MS-PBEl predicts that V3Cr3Sb2 (R32) (at 10 GPa) has a density of electronic states g(E) within roughly 0.2 eV on either side of the Fermi level of 0.733 states/eV per atom. vdW-DF2 predicts that TiFe3PtNi (Pm) (same cell size and shape as MnFe3PtNi) (remark: doubtful) has a density of electronic states g(E) within roughly 0.2 eV on either side of the Fermi level of 0.856 states/eV per atom, a spin polarization near the Fermi level of -11.43 % and a largest single-site spin moment (m_max) of 2.404 μ_B. BEEF-vdW gives Pd3CoPtNi5 (Pm) (+3% (001) biaxial strain, out-of-plane dimension fixed) a density of electronic states g(E) within roughly 0.2 eV on either side of the Fermi level of 1.447 states/eV per atom, a spin polarization near the Fermi level of -74.89 % and a largest single-site spin moment (m_max) of 1.937 μ_B. optB88-vdW predicts that LaIrCoO6 (P312) (at a pressure of 4 GPa) has a density of electronic states g(E) within roughly 0.2 eV on either side of the Fermi level of 0.539 states/eV per atom, a spin polarization near the Fermi level of 8.02 % and a largest single-site spin moment (m_max) of 0.915 μ_B. DFT-LDA gives IrGe (Pnma) (+3.6% shear, axes [100] and [001]) a density of electronic states g(E) within roughly 0.2 eV on either side of the Fermi level of 0.539 states/eV per atom. r²SCAN+D3(BJ) predicts that NbWMoS6 (P3m1) (+3% axial strain along [11-20] at fixed cross-section) has a density of electronic states g(E) within roughly 0.2 eV on either side of the Fermi level of 0.301 states/eV per atom, a strain energy per atom of 10.73 meV per atom and a longitudinal stress in uniaxial tension (+) or compression (−) of 6.049 GPa. AM05 gives TiGa2 (Cmmm) (+1.2% uniaxial deformation along [010]) a density of electronic states g(E) within roughly 0.2 eV on either side of the Fermi level of 0.417 states/eV per atom. r²SCAN predicts that Hf3Ge2 (P4/mbm) (-3.6% (001) biaxial strain, out-of-plane dimension fixed) has a density of electronic states g(E) within roughly 0.2 eV on either side of the Fermi level of 0.573 states/eV per atom, a strain energy per atom of 59.08 meV per atom and a mean in-plane stress (negative in compression) of -15.22 GPa. vdW-DF2 gives MgLa3O (Pm-3m) (at a pressure of 2 GPa) a density of electronic states g(E) within roughly 0.2 eV on either side of the Fermi level of 0.856 states/eV per atom. r²SCAN+D3(BJ)-ATM gives YGe3 (Cmcm) (at a pressure of 2 GPa) a density of electronic states g(E) within roughly 0.2 eV on either side of the Fermi level of 0.279 states/eV per atom. rMS-RPBEl predicts that Hf4InC2As (P-6m2) has a density of electronic states g(E) within roughly 0.2 eV on either side of the Fermi level of 0.391 states/eV per atom. GGA-PBEsol predicts that La2Ni4CoSi3 (P-4m2) has a density of electronic states g(E) within roughly 0.2 eV on either side of the Fermi level of 0.909 states/eV per atom, a spin polarization near the Fermi level of -22.35 % and a largest single-site spin moment (m_max) of 1.571 μ_B.